formula & symmetry & case & functional & remark & result \\
\hline
β-Ga$_2$O$_3$ & - & H–N defect pair (H$_{\mathrm{i}}$–N$_{\mathrm{O}}$), charge +1, spin 1/2, on the O site with 3 Ga at a mean 1.87 Å, about C1 symmetry, nucleus: Ga with 3 O at 1.83 to 1.87 Å and 1 N at 1.89 Å, 1.89 Å from the atom with the most spin & PBEsol on HSE06 geometries & this charge is never the stable one & C$_Q$(⁶⁹Ga) 15.4 MHz; integrated spin magnetization in the atom's Voronoi volume 0.000 electrons \\
underdense amorphous InGaZnO$_4$ of density 4.75 g/cm³ & - & O atom (bonded to 1 In, 1 Ga and 1 Zn at 1.84 to 2.18 Å), defect-free quenched configuration #5 & r²SCAN with semicore states & such values missed their lab check; a learned potential made the glass & ¹⁷O NMR quadrupolar coupling parameter C_Q 4.53 MHz \\
the aqueous oxidation of the Ge-Si bond of GeH2(OH)-SiH3 (a cluster model of SiGe) by peracetic acid & - & 3 further explicit waters, etchant at 1 mol/L, multistep oxidation & r²SCAN-D4/SMD//B3LYP-D4 & this method missed its lab check; the change with temperature is unreliable; ωB97M-V's barriers for Ge and SiGe are far above those from measured etch rates & log10(k$_{Eyring}$/s⁻¹) per bond at 80 °C with 1 mol/L etchant 1.4 \\
pair of neutral Na and Ba atoms in vacuum & - & lowest electronic state found, relative to the separated-atom limit & scalar-relativistic Hartree-Fock & not checked against measurements & interaction potential at an internuclear distance of 0.2 Å 10693.2 eV; interaction potential at an internuclear distance of 0.25 Å 6597.2 eV; interaction potential at an internuclear distance of 0.3 Å 4392.1 eV; interaction potential at an internuclear distance of 0.35 Å 3051.3 eV; interaction potential at an internuclear distance of 0.4 Å 2158.3 eV; interaction potential at an internuclear distance of 0.45 Å 1563.2 eV \\
monoclinic HfO$_2$ & - & N–H defect pair (N$_{\mathrm{i}}$–H$_{\mathrm{i}}$), total spin moment of 1 μB in the +1 charge state and 0 μB in the 0 charge state, with a metastable structure in the 0 charge state & DD-r²SCAN & one charge is never the lowest (negative U); the host also self-traps holes; such barriers missed their lab check, and real ones can be far lower & Marcus barrier for valence-band hole capture by the 0 charge state 0.20 eV \\
wurtzite CoO(0001) with 5.7 bridging OH per nm² (a model of cobalt's native oxide) & - & reaction O-H* + HfCl4 → O-HfCl3* + HCl, 1.40 nm² cell, gas at 10 Pa & transition-state theory on optB88-vdW//r²SCAN+rVV10 & r2SCAN+rVV10 missed its lab check on sticking probabilities; includes a rearrangement of the surface; other bonds change too; the products lie above the transition state; the saddle covers only an earlier part of the step; the saddle covers only part of the step; this method nearly closes the oxide's gap; with estimated vibrations & log10 of the net rate per site in s⁻¹ at 150 °C, for this reaction in the absence of competing ones 2.4; log10 of the net rate per site in s⁻¹ at 250 °C, for this reaction in the absence of competing ones 4.0; log10 of the net rate per site in s⁻¹ at 350 °C, for this reaction in the absence of competing ones 4.1; log10 of the net rate per site in s⁻¹ at 450 °C, for this reaction in the absence of competing ones 4.0 \\
x = 1.75 composition of a-SiOₓ modeled by Si$_{40}$O$_{70}$ & - & reaction Si-Si + HF → Si-F + H-Si of one molecule with one Si-Si bond, at one 2.37 Å bond picked for a low transition state, with the attacked Si bonded to 3 O and 1 Si, and the leaving Si to 3 O and 1 Si at angles of 107°, 110° and 112° to the bond, with the molecule beside it, before it reacts & r²SCAN+rVV10 & the glass is a bond-switching model & interatomic distance between the attacked and leaving silicon atoms 2.36 angstrom; Si–F distance (attacked atom to the molecule's F) 2.86 angstrom; distance between the attacking molecule's fluorine and the transferring hydrogen 0.96 angstrom; interatomic distance between the departing Si and the migrating H 3.80 angstrom \\
α-quartz SiO$_2$ & - & Cu interstitial (Cu$_{\mathrm{i}}$), charge 0, spin 1/2, about C2 symmetry, nucleus: Si with 4 O at 1.64 to 1.71 Å and 1 Cu at 2.33 Å, 2.33 Å from the atom with the most spin & DFT-HSE06 & this charge is never the stable one & integrated spin magnetization in the atom's Voronoi volume 0.191 electrons; net s-electron spin within the atom's projector augmented-wave sphere 0.027 electrons; integrated p spin density inside the atomic PAW sphere 0.045 electrons; d-orbital spin population in the atom's PAW sphere 0.021 electrons \\
formation of the ZrF(OH)⁺/F⁻ ion pair in electron collisions with free ZrF$_2$(OH) molecules & - & - & CCSD(T)//ωB97X-D3(BJ) & not checked against measurements & 0 K thermochemical threshold energy 10.33 eV \\
hexagonal AgZr$_5$Sb$_3$ & P6$_3$/mcm & relaxed using the r2SCAN functional & PBEsol + Boltzmann transport with a constant relaxation time & the same calculation in r2SCAN missed its lab check on Hall coefficients for a constant mean free path; so anisotropic that a polycrystal's value can lie far from the mean & ordinary Hall coefficient for B ∥ a and ω$_{cτ}$ ≪ 1 at 295 K (R$_H$ < 0 for electrons) -3.53 ×10⁻¹⁰ m³/C; ordinary Hall resistivity per unit field ρ$_H$/B at 295 K for weak B along c (negative for electron-like conduction) -22.9 ×10⁻¹⁰ m³/C; directionally averaged low-field Hall coefficient R$_0$ at T = 295 K -10.0 ×10⁻¹⁰ m³/C \\
gaseous AlH(tBu) & - & name: (tert-butyl)hydridoaluminium & PBE0-D3(BJ)//ωB97X-D3(BJ) & - & adiabatic ionization energy 6.45 eV \\
non-crystalline Al$_2$O$_3$ carrying 7.2 OH per nm² of surface & - & surface O atom (bonded to H and 2 Al; donating an H bond to O; 2.5 Å below the adsorbate-free surface's top heavy atom) beside intact adsorbed TaF5, surface coverage 0.90 nm⁻² & r²SCAN ΔSCF on r²SCAN+rVV10 geometries & its lab check passed, but had no case like this; one small patch, and a learned potential made the glass; the surface is metastable, as it has a lower form; a bond of the surface opens & O 1s binding energy (referenced to the vacuum level of the adsorbate-free surface, calibrated to one measured line) 538.22 eV; O 1s binding energy shift relative to the substrate peak 2.19 eV; initial-state contribution to the O 1s core-level shift relative to the substrate peak 1.50 eV; final-state contribution to the O 1s core-level shift relative to the substrate peak 0.69 eV \\
hexagonal Ru & P6$_3$/mmc & Si randomly substituted for Ru, concentration of 12.0 per 100 host sites & r²SCAN on PBEsol geometries & - & density of states at the Fermi level 0.80 states/(eV atom) \\
hydroxylated monoclinic ZrO$_2$(-111) (bridging OH density 4.5 nm⁻²) & - & gain peak (mostly the antisymmetric C-H stretch of CH3 bonded to Si) in the infrared difference spectrum (after less before, reacting groups only, field normal to the surface, 20 cm-1 line width) of the step O-H* + SiMe3(NMe2) → O-SiMe3* + HNMe2, 1.3 nm² surface cell & r²SCAN+rVV10 & such values missed their lab check in r2SCAN+rVV10; the product may have lower forms & harmonic wavenumber 3090 cm⁻¹ \\
4H-SiC(0001), with one H on each top Si atom, after adsorbing 1.0 HF per nm² & - & 0.98 nm² supercell & r²SCAN+rVV10 & a rebuilt layer, which a real surface needn't reach; on the hexagonally stacked one of this polytype's two terraces & Bader charge state (average net charge) of newly added H attached to 1 Si -0.73 e; mean bonded H-Si interatomic distance, added H attached to 1 Si 1.446 angstrom \\
an isolated pair of neutral Cd and Bi atoms & - & lowest electronic state found, head-on collision, by centre-of-mass energy & scalar-relativistic MP2 & not checked against measurements & closest-approach distance at 300 eV 1.035 angstrom \\